DFT results

Task: estimate the r²SCAN result for Ti substituting for In (4-fold site) in In2CS (P3m1) (under +1% of biaxial strain in the (0001) plane (on the ordered crystal's own axes), 1 in 18) (remark: doubtful).
Answer: total spin moment ms of the cell 0.926 μ_B

Q: What does GFN1-xTB (tight binding) give for NbWSe4 (P-6m2)?
A: The mean density of states in a window of roughly ±0.4 eV centred on EF is 0.579 states/eV per atom.

Task: estimate the DFT-LDA result for a neutral vacancy on the Pd sublattice (VPd) in SnPd2Li (No. 225) (32 atoms/cell).
Answer: mean density of states in a window of roughly ±0.4 eV centred on EF 0.383 states/eV per atom

Task: estimate the r²SCAN result for NiFe2Co3 (No. 25).
Answer: magnetic moment 1.9 μ_B/atom